MnAl12 (Im-3) by r2SCAN meta-GGA -> volume 16 Å³ per atom
tetragonal RhNi4 (I4/mmm) by DFT (PBEsol) -> density of states within about 0.2 eV of the Fermi level 1.633 states/eV per atom, spin polarisation near the Fermi level -53.01 %, shear modulus (Hill average) 109.6 GPa, Young's modulus (Hill average) 284.1 GPa, elastic constant C11 391.5 GPa, elastic constant C12 125.2 GPa
monoclinic MnAu6Li (C2/m) by DFT (PBEsol) -> net magnetic moment 0.5 μB per atom
tetragonal Be8CoIrAl2 (P-4m2) by PET-MAD-S 1.6 (machine-learned potential) -> volume 9 Å³ per atom
GdNi4In (F-43m) by PBEsol+U -> volume 14 Å³ per atom
tetragonal Au2Mn (I4/mmm) by MACE-MPA-0 (machine-learned potential) -> formation energy -0.1 eV per atom
HfIrNiSi2 (Cccm) by r2SCAN meta-GGA -> density of states within about 0.2 eV of the Fermi level 0.381 states/eV per atom
hexagonal dinickel germanide (P63/mmc) by SCAN -> density of states within about 0.2 eV of the Fermi level 0.585 states/eV per atom
rhombohedral KHfTe2 (R3m) by r2SCAN meta-GGA -> bulk modulus 38 GPa
Sb3Te4 (P63/m) by SG4 -> volume 30 Å³ per atom
cubic tetraiodosilane (I-43m) by DFT-LDA -> computed smallest direct gap 2.359 eV
rhombohedral HfSnPtSe6 (R3), at 1 GPa by HSE06+D3 -> lattice constant a 6.419 Å, lattice constant c 18.20 Å, density 7.411 g/cm³, mean distance to the nearest neighbour 2.549 Å, shortest distance from Pt to its first shell of neighbours 2.513 Å, longest distance from Pt to its first shell of neighbours 2.515 Å
ferroelectric LN (R3c), +2.25% shear strain between [0001] and [11-20] by HSE06 hybrid DFT -> mean distance to the nearest neighbour 1.899 Å, shortest distance from Li to its first shell of neighbours 2.032 Å, longest distance from Li to its first shell of neighbours 2.242 Å
monoclinic Cd8SeS3Te4 (Pm), at 2 GPa by HSE12s -> computed band gap 1.0 eV
MnIr3O8 (R-3m), +2% uniaxial strain along [11-20] by rev-vdW-DF2 -> net magnetic moment 0.2 μB per atom
tetragonal Ba2TcSe4 (I4/mmm), +2.4% biaxial strain in the (100) plane by r2SCAN meta-GGA -> density of states within about 0.2 eV of the Fermi level 0.556 states/eV per atom, energy relative to the unstrained cell 7.356 meV/atom, mean in-plane stress, positive in tension 1.768 GPa